Q: What does ωB97M-V with measured sublimation enthalpies give for the reaction 1/2 [CoCl2]2(g) + 2 AlI3(g) → Co(s) + 2 AlClI2(g) + I2(g) (remark: this method missed its lab check)?
A: The ΔHr at 298 K is -0.31 eV.

Q: What does PBE0-D3(BJ)//ωB97X-D3(BJ) give for the gas-phase dissociative electron attachment e⁻ + YH(vinyl)2 → YH(vinyl)⁻ + C2H3 (remark: not checked against measurements)?
A: The minimum energy thermochemically required for the reaction at 0 K is 2.75 eV.

Q: What does rev-vdW-DF2 give for adsorbed Ru(c-C(CH₂CH₂)CHCHCHCHCH)(CH₂CHCHCH₂) on Ru(10-15) (remark: this method missed its lab check; a bond is so stretched that an adsorbate may be little more than its pieces; some starts fell apart, so it may be short-lived)?
A: The formation energy with Ru(s), CH₄(g) and H₂(g) as reference states is 7.82 eV.

Task: estimate the r2SCAN+rVV10 on rev-vdW-DF2 geometries result for an ordered monolayer of the aminosilane C15H35NSi (O-H* + R-SiMe2(NMe2) → O-SiMe2R* + HNMe2, R = undecyl) on α-cristobalite SiO₂(101) slab with a single-silanol surface coverage of 4.9 per nm² (areal density 2.45 nm⁻², 2-molecule supercell) (remark: this kind of calculation missed its lab check; such changes were mostly too negative).
Answer: Φ_coated − Φ_uncoated (step in E_vac at zero band bending) -0.73 eV

Task: estimate the LAK on r2SCAN geometries result for an O atom (bonded to 1 In and 2 Ga; 2.97 Å from the defect) (the lower in coupling of 2 such) at an O vacancy holding one H (charge +1; as H on metal; the missing O was bonded to 2 In and 1 Ga; nearest metals Ga at 1.8 Å, In at 2.2 Å, In at 3.0 Å, Ga at 3.7 Å and Ga at 3.7 Å) in InGaZnO₄ (amorphous) (remark: such values missed their lab check; a learned potential made the glass).
Answer: nuclear quadrupole coupling constant C_Q of ¹⁷O 4.67 MHz

Q: What does HSE06-D3(BJ)//r2SCAN+rVV10 give for the reaction AsH2* + H* → AsH* + H2(g) (elimination from an adsorbed fragment; the group's H leaves with the other site's H) at neighbouring atoms of two dimers in one row (Si-AsH2 and Si-H) on otherwise H-terminated Si(001)-(2×1) (in-plane supercell area 2.36 nm²) (remark: not checked against measurements; the path's product lies well above the lowest)?
A: The pre-desorption reaction energy (to adsorbed products) is 2.05 eV.

Task: estimate the r2SCAN+rVV10 result for an unsupported 8-cation-layer ZrO₂ (112) slab cleaved from the tetragonal P42/nmc phase (indexed with a = 3.6 Å, b = 3.6 Å, c = 5.2 Å, coverage of 1 NH₃ per 37 Å² on each surface) (remark: not checked against measurements; it may have no barrier to the lower form; sensitive to the arrangement of H; only metastable).
Answer: average bond distance d_avg on the higher-vacuum-level face for NH₂ coordinated by 1 cation 2.09 Å, average Bader charge of NH₂ bonded to 1 cation on the surface with the higher vacuum level -0.59 e, ⟨M–O⟩ bond length of 3-coordinated O at the higher-vacuum-level termination 2.11 Å, average Bader charge of O bonded to 3 cations at the surface with the higher vacuum level -1.31 e, average bond distance d_avg on the higher-vacuum-level face for OH coordinated by 1 cation 1.94 Å and average Bader charge of OH bonded to 1 cation on the surface with the higher vacuum level -0.65 e

Task: estimate the r²SCAN result for an unsupported 0.94-nm-thick nanosheet with (110) faces, made of niobium (Nb) (Im-3m) (number of atomic layers: 4, T: 300 K, transport axis: [1-1-1]) (remark: not checked against measurements).
Answer: ballistic conductance per unit width 16.2 G₀/nm, ballistic electrical conductance divided by cross-section area 1.34 ×10¹⁵ S/m², per-area ballistic conductance ratio (G/A)/(G/A)_bulk 0.722 and electrical conductivity normalized to the bulk value for the same constant relaxation time 0.598

Task: estimate the rev-vdW-DF2 result for splitting of chemisorbed MoO₂I₂ into adsorbed MoO₂I and an iodine adatom on Si-terminated Mo₃Si(110) (remark: it probably has a faster way to split).
Answer: d(Mo–I) at the transition state for the bond being cleaved 3.97 Å, rigid-slab imaginary frequency at the first-order saddle point, given as a positive number 40 cm^-1, Bader charge on the adsorbate in the transition state (net) -2.30 e and ΔE_ZPE‡ for the forward reaction -0.03 eV

Task: estimate the ωB97M(2)//PBE0-D3(BJ) result for the gas-phase reaction Al(N(CH3)2)2F → Al(N(CH3)2)2 + F (remark: not checked against measurements).
Answer: ΔH_rxn at 298 K 659.6 kJ/mol

Task: estimate the harmonic transition-state theory on RPBE//rev-vdW-DF2 result for the surface dissociation step CH₃CHO* + * → CH₃CO* + H* on Ni/Si-terminated NiSi(111).
Answer: lg(k_fwd/s⁻¹) at 200 °C 5.5, lg(k_fwd/s⁻¹) at 300 °C 6.8, lg(k_fwd/s⁻¹) at 400 °C 7.8, common logarithm of the rate constant of the back reaction in s⁻¹ per site, at 300 °C and unit coverages 5.7 and log10 of the reactive uptake coefficient per gas-surface collision at T = 300 °C -1.0

Task: estimate the PBE0-D3(BJ)//ωB97X-D3(BJ) result for the gas-phase dissociative ionization e⁻ + BCl2(dmp) → BCl2⁺ + dmp + 2 e⁻ (dmp: 3-dimethylaminopropyl) (remark: not checked against measurements).
Answer: minimum energy thermochemically required for the reaction at 0 K 12.68 eV

Q: What does r2SCAN-D4//ωB97X-D3(BJ) give for the pre-abstraction complex for TiF₄ + SiH₃ → TiF₃ + SiH₃F (gas phase) (spin doublet) (remark: not checked against measurements)?
A: The enthalpy change from the free reactants at 298 K is -8.9 kJ/mol.

Task: estimate the r²SCAN result for N migration by the vacancy mechanism in 4H-SiC (P63mc) (path: the lowest for long-range travel within one plane, on C's site, paired with a vacancy of C, charge +2) (remark: a rival form or path lies close; the pair may not be bound; not checked against measurements).
Answer: activation volume for migration (positive when the barrier increases with pressure) 3.8 Å3

Q: What does harmonic transition-state theory on optB88-vdW//rev-vdW-DF2 give for the reaction RhI3* → RhI2* + I* on Al/Rh-terminated RhAl(110) (remark: the same calculation in rev-vdW-DF2 missed its lab check on barriers)?
A: The lg(k_fwd/s⁻¹) at 200 °C is 11.6, the lg(k_fwd/s⁻¹) at 300 °C is 11.8, the lg(k_fwd/s⁻¹) at 400 °C is 11.8, the common logarithm of the rate constant of the back reaction in s⁻¹ per site, at 300 °C and unit coverages is 9.8 and the log10 of the reactive uptake coefficient per gas-surface collision at T = 300 °C is 0.0.

Task: estimate the r²SCAN result for an O atom (bonded to 3 Ga; 3.17 Å from the defect) at an O vacancy holding one H (charge +1; as H on metal; the missing O was bonded to 1 In and 3 Ga; nearest metals Ga at 2.0 Å, In at 2.3 Å, Ga at 2.4 Å, Ga at 2.9 Å and In at 3.6 Å) in amorphous In-Ga mixed oxide with a molar In-to-Ga ratio of 1:5 (remark: not checked against measurements; a learned potential made the glass; without the cell's charged background, about 0.2 eV higher per unit of positive charge; with the core hole its sign may differ).
Answer: initial-state O 1s binding energy relative to the average for oxygen in the defect-free film 0.17 eV and initial-state contribution to the O 1s binding energy shift, referenced to the same atom with no defect present -0.17 eV

Q: What does r²SCAN give for InAs (F-43m) with a substitutional gallium concentration of 1.1×10²¹ cm⁻³ (6.25% of the indium sublattice) (periodic dopant array, charge state q = 0, cell fixed to the undoped r2SCAN+rVV10 lattice, no SOC) (remark: the same calculation in HSE06 missed its lab check)?
A: The calculated bandgap shift upon doping, measured between the host-like band edges is -0.048 eV.

Task: estimate the GGA-PBEsol result for migration of the iron interstitial in polar orthorhombic hafnium oxide (Pca2₁) (path: the lowest for long-range travel along one line, charge +3) (remark: a change of spin could lower the barrier; a rival form or path lies close; not checked against measurements).
Answer: activation volume for migration (positive when the barrier increases with pressure) -2.9 Å3

Task: estimate the PBEsol on r2SCAN geometries result for one impact of a neutral 35 eV Ar atom on bare W(110) (incident along the normal, on a line that passes 0.87 Å from W at the top and 0.84 Å from W 2.1 Å below the top, slab at 0 K, at the moment of the greatest force on the projectile) (remark: not checked against measurements; one trajectory, not a mean).
Answer: relative potential energy (reference: substrate at rest, projectile far from the surface) 20.97 eV

Task: estimate the ωB97M-V//ωB97X-D3(BJ) result for the gas-phase dissociation dmamp⁺ (rearranged) → CH2NMe2⁺ + Me2CO (parent molecule: 1-dimethylamino-2-methyl-2-propoxyl radical) (remark: not checked against measurements).
Answer: D(0 K) 0.57 eV

Q: What does DD-r2SCAN give for a pair made of a tungsten-for-hafnium substitution and the zirconium vacancy in HZO (HfZrO₄) (Pc) (ordered alloy, ground-state structure in each charge state) (remark: not checked against measurements)?
A: The defect relaxation volume in charge state -2 at EF = E_VBM is 5.4 Å3, the relaxation volume for q = -2, EF at the CBM is 1.1 Å3, the formation energy shift per percent of tensile biaxial (001) strain, q = -2, at EF = EV is -63 meV/% and the dE^f/dε under [100] uniaxial tension, charge state -2, EF = EV is -25 meV/%.

Q: What does r2SCAN+rVV10 give for the reaction Si-O + H2O → Si-OH + H-O of one molecule with one Si-O bond in organosilicate glass (SiCOH) with one methyl group to each Si (modelled as Si22C22O33H66) (lowest found in a search over such bonds) (remark: barely checked against measurements; the glass is a bond-switching model; probably about 0.2 eV too low, to judge by coupled cluster on molecules)?
A: The energy of the transition state with respect to the separated reactants (free molecule and glass) is 0.97 eV.

Task: estimate the r2SCAN + T-matrix and Boltzmann transport result for W on In's site in zinc-blende InP (F-43m) (charge +1, 2 unpaired electrons, no free-carrier scattering, 1e20 defects/cm³) (remark: this method missed its lab check on dopants that give free carriers; leaves out scattering by the defect's spin or reorientation).
Answer: lattice thermal conductivity at 300 K with defect scattering from the mass difference only 33.6 W/(m K)

Q: What does transition-state theory on rev-vdW-DF2//r2SCAN+rVV10 give for the reaction C2H5O* + H2O → EtOH + OH* at a full inhibitor layer of ethanol (bound by EtOH → C2H5O* + ½ H2; 6.7 per nm²) on bare TiN(100) (1.78 nm² cell, gas at 10 Pa) (remark: r2SCAN+rVV10 missed its lab check on layers' densities and losses; the reference surface relaxed to a lower form)?
A: The Arrhenius activation energy for reaction from the adsorbed state (250 °C) is 0.11 eV, the log10 of the first-order rate constant for reaction of the adsorbed species, in s⁻¹, at 250 °C is 11.9, the Arrhenius activation energy of the gaseous product's desorption step, 250 °C is 1.10 eV, the log10(k_des/s⁻¹) of the gaseous product at 250 °C is 7.5 and the decadic logarithm of the reaction probability per incident molecule at 250 °C is -3.1.